Calculated properties

crystal & symmetry & system & functional & remark & result \\
\hline
Fe5Si & No. 164 & Sn_Si, substitution level 1/6 & GAM & - & DOS near EF (about ±0.4 eV) 0.688 states/eV per atom; spin polarization near EF -40.40 %; net magnetic moment of the simulation cell (spin only) 72.43 μB; maximum local spin moment 2.618 μB \\
CaMg5Cu2 & No. 71 & - & LDA & - & DOS near EF (about ±0.2 eV) 0.471 states/eV per atom \\
Hf8CN7 & No. 10 & neutral V_Hf (site 4 of 4), 32 atoms/cell & r²SCAN-L & - & DOS near EF (about ±0.4 eV) 0.245 states/eV per atom \\
Rb2ZnAsH & No. 11 & Al_Zn, substitution level 1/6 & HSE06 & - & substitution energy E_sub 0.54 eV \\
ordered GaP0.2Sb0.8 & No. 44 & - & PET-MAD-S 1.6 (machine-learned potential) & - & shear modulus (VRH average) 33.51 GPa; Young's modulus E in the Hill approximation 82.99 GPa; isotropic Poisson ratio (VRH) 0.238; empirically predicted hardness HV 5.059 GPa; longitudinal sound velocity vl (polycrystalline) 4.275 km/s; isotropic aggregate VS 2.506 km/s \\
CsRbTe & No. 129 & Sb_Te, substitution level 1/8 & PBEsol & - & substitution energy E_sub 2.57 eV \\
(100)-oriented Rb2MgClBr3 surface & No. 71 & d_slab = 10.0 Å & HSE12+SOC & - & computed direct gap Eg,dir 5.266 eV \\
ordered In0.375Ga0.125Al0.5Sb0.125As0.875 & No. 6 & - & vdW-DF2 & - & formation energy -0.38 eV per atom \\
Ca4AuAgN2 & Amm2 & - & PBEsol & - & formation energy -0.75 eV per atom \\
CaTaIr & P4/nmm & (101) surface, 15.0 Å film & PBEsol & - & work function φ 3.86 eV \\
Sc6Si2C & No. 225 & - & r2SCAN & - & mean atomic volume 18.7 A^3/atom \\
Fe3Al2Ge & No. 194 & Ni_Fe, substitution level 1/18 & r²SCAN+rVV10 & doubtful: it includes the strain energy of another functional's geometry & substitution energy E_sub -0.25 eV \\